DFT results

Sc5Ir4Pd (P4/mmm, tetragonal) | r²SCAN | 3d-projected electron count per Sc site in the occupied bands: 1.8 | mean energy of the filled scandium 3d states measured from the Fermi level: -2.88 eV | 5d-projected electron count per Ir site in the occupied bands: 8.1 | mean energy of the filled iridium 5d states measured from the Fermi level: -3.03 eV | 4d-projected electron count per Pd site in the occupied bands: 9.3 | mean energy of the filled palladium 4d states measured from the Fermi level: -3.61 eV